crystal & system & theory & remark & ΔE vs. stoichiometric interface (ref. O$_2$, 0 K, no correction) [eV per O removed] \\
\hline
a shorted capacitor of polar (Pca21) HfO2 (001) between Mo(110) electrodes & 8 cation planes thick, bcc Mo strained to fit the film, abrupt single-domain model, polarization counted from cubic fluorite, with 1 O removed for each outermost cation at its top interface, polarized toward the top interface & r2SCAN+rVV10 & not checked against measurements; an energy is sensitive to the k-mesh; includes any change in the interface's reconstruction & 4.93 \\